Computed values

We ran GGA-PBEsol on PbGe3Si14C2 (space group No. 6) ((100)-plane biaxial strain: +1%) and found that its energy relative to the unstrained cell is 2.249 meV/atom and its mean in-plane stress, positive in tension is 1.927 GPa.
When WRuCu (space group No. 107) ((110)-plane biaxial strain: +2%) is calculated with MACE-MPA-0 (machine-learned potential), the energy relative to the unstrained cell is 15.84 meV/atom and the mean in-plane stress, positive in tension is 8.708 GPa.
When ordered Sn0.5Ge0.25Si0.25 (space group No. 166) ((11-20)-plane biaxial strain: -1.2%) is calculated with PET-OMat-S (machine-learned potential), the energy relative to the unstrained cell is 2.606 meV/atom and the mean in-plane stress, positive in tension is -1.192 GPa.
When Ba4SnGeBi4 (space group Cm) (+2.4% biaxial strain in the (010) plane) is calculated with GGA-PBEsol, the energy relative to the unstrained cell is 6.245 meV/atom and the mean in-plane stress, positive in tension is 1.050 GPa.
When Pb4CdS3Se2 (space group No. 139) (+2.4% strain applied along the [001] axis) is calculated with PET-OMat-S (machine-learned potential), the energy relative to the unstrained cell is 3.166 meV/atom and the uniaxial stress, positive in tension is 1.354 GPa.
When Cu4BeZnGe2Se6Te2 (space group Pm) (+1.6% biaxial strain in the (001) plane) is calculated with r²SCAN, the energy relative to the unstrained cell is 4.338 meV/atom and the mean in-plane stress, positive in tension is 1.985 GPa.
We ran PET-OMat-S (machine-learned potential) on KNaPH (space group No. 156) (+3% strain applied along the [11-20] axis) and found that its energy relative to the unstrained cell is 2.054 meV/atom and its uniaxial stress, positive in tension is 0.923 GPa.
We ran PET-OMAD-S (machine-learned potential) on Hf3PbO (space group No. 63) ((010)-plane biaxial strain: -2%) and found that its energy relative to the unstrained cell is 10.10 meV/atom and its mean in-plane stress, positive in tension is -4.413 GPa.
When RhCo5Ni4 (space group No. 156) ((0001)-plane biaxial strain: -1.5%) is calculated with MACE-MPA-0 (machine-learned potential), the energy relative to the unstrained cell is 7.313 meV/atom and the mean in-plane stress, positive in tension is -7.147 GPa.
When Sr2AlNbO6 (space group No. 225) ((001)-plane biaxial strain: +1.5%) is calculated with PET-OMat-S (machine-learned potential), the energy relative to the unstrained cell is 4.933 meV/atom and the mean in-plane stress, positive in tension is 4.199 GPa.
We ran GGA-PBEsol on Hf2Ti2In (space group No. 47) ((001)-plane biaxial strain: -1%) (remark: doubtful) and found that its energy relative to the unstrained cell is 2.240 meV/atom.
We ran PET-OMAD-S (machine-learned potential) on LaTa2Ge2 (space group No. 139) ((100)-plane biaxial strain: -0.75%) and found that its energy relative to the unstrained cell is 0.401 meV/atom and its mean in-plane stress, positive in tension is -0.409 GPa.
We ran PET-OMAD-S+D3(BJ) (machine-learned potential) on C4H5BrClN3 (space group P-1) (+4.5% biaxial strain in the (001) plane) and found that its energy relative to the unstrained cell is 4.040 meV/atom and its mean in-plane stress, positive in tension is 1.001 GPa.
We ran PET-OMAD-S (machine-learned potential) on Pb7Bi2 (space group P-31m) (-0.8% biaxial strain in the (0001) plane) and found that its energy relative to the unstrained cell is 0.736 meV/atom and its mean in-plane stress, positive in tension is -0.499 GPa.
We ran GGA-PBEsol on Hf2Ge (space group No. 140) ((110)-plane biaxial strain: +1.6%) and found that its energy relative to the unstrained cell is 8.296 meV/atom and its mean in-plane stress, positive in tension is 4.322 GPa.
When scheelite SrWO4 (space group I41/a) (+3% shear strain between [001] and [100]) is calculated with GGA-PBEsol, the energy relative to the unstrained cell is 1.282 meV/atom and the shear stress is 0.923 GPa.
When ordered Hf0.25Ti0.75O2 (space group No. 71) (uniaxial [100] strain of +1.6%, laterally clamped) is calculated with PET-MAD-S 1.6 (machine-learned potential), the energy relative to the unstrained cell is 4.042 meV/atom and the uniaxial stress, positive in tension is 7.323 GPa.
When AgCu (space group No. 123) (-0.75% strain applied along the [110] axis) is calculated with EAM (force field), the energy relative to the unstrained cell is 0.157 meV/atom and the uniaxial stress, positive in tension is -0.450 GPa.
We ran rigid-ion Morse (force field) on CuCrO2 (space group No. 194) ((0001)-plane biaxial strain: -1.5%) and found that its energy relative to the unstrained cell is 5.002 meV/atom and its mean in-plane stress, positive in tension is -4.899 GPa.
We ran MACE-MPA-0+D3(BJ) (machine-learned potential) on RbSc5Te8 (space group No. 12) (+2% strain applied along the [100] axis) and found that its energy relative to the unstrained cell is 1.722 meV/atom and its uniaxial stress, positive in tension is 0.906 GPa.
When Mo3Pt5 (space group Pmm2) (+3.6% uniaxial strain along [100]) is calculated with MEAM (force field), the energy relative to the unstrained cell is 7.158 meV/atom and the uniaxial stress, positive in tension is 4.187 GPa.
When TlGaF6 (space group No. 148) ((0001) biaxial strain, ε∥ = +3%, ε⊥ = 0) is calculated with GGA-PBEsol, the energy relative to the unstrained cell is 2.623 meV/atom and the mean in-plane stress, positive in tension is 1.134 GPa.
We ran GFN1-xTB (tight binding) on CuIr7 (space group No. 225) ((001)-plane biaxial strain: -3%) and found that its energy relative to the unstrained cell is 23.56 meV/atom and its mean in-plane stress, positive in tension is -9.360 GPa.
When TiAl3-type TaPd3 (+1.6% strain applied along the [100] axis) is calculated with SevenNet-l3i5 (machine-learned potential), the energy relative to the unstrained cell is 1.314 meV/atom and the uniaxial stress, positive in tension is 1.714 GPa.
When SnSe (space group P21/m) (-3% uniaxial strain along [100], other dimensions held) is calculated with r2SCAN+rVV10, the energy relative to the unstrained cell is 2.846 meV/atom and the uniaxial stress, positive in tension is -1.235 GPa.
We ran TM on MgGeN2 (space group R-3m) (+1% uniaxial strain along [1-100]) and found that its energy relative to the unstrained cell is 2.033 meV/atom and its uniaxial stress, positive in tension is 3.834 GPa.
When La8As4Sb3P (space group No. 139) (+1.5% strain applied along the [001] axis) is calculated with r²SCAN, the energy relative to the unstrained cell is 2.915 meV/atom and the uniaxial stress, positive in tension is 1.915 GPa.
When A15 V3Ir (space group No. 223) ((110)-plane biaxial strain: +2.4%) is calculated with GGA-PBEsol, the energy relative to the unstrained cell is 20.31 meV/atom and the mean in-plane stress, positive in tension is 10.04 GPa.
When stannite Cu2CdSnSe4 (+4.5% shear, axes [100] and [001]) is calculated with PET-MAD-S 1.6 (machine-learned potential), the energy relative to the unstrained cell is 4.625 meV/atom and the shear stress is 1.329 GPa.
We ran rev-vdW-DF2 on Mo2VReS8 (space group No. 44) ((010) biaxial strain, ε∥ = +2.4%, ε⊥ = 0) and found that its energy relative to the unstrained cell is 16.02 meV/atom and its mean in-plane stress, positive in tension is 6.011 GPa.
When Sn2PtS6 (space group C2/m) (-1.5% biaxial strain in the (001) plane, other dimensions held) is calculated with rev-vdW-DF2, the energy relative to the unstrained cell is 4.023 meV/atom and the mean in-plane stress, positive in tension is -1.830 GPa.
We ran SevenNet-0 (machine-learned potential) on SrCu2O4 (space group No. 88) (+3.6% shear, axes [110] and [001]) and found that its energy relative to the unstrained cell is 1.902 meV/atom and its shear stress is 1.359 GPa.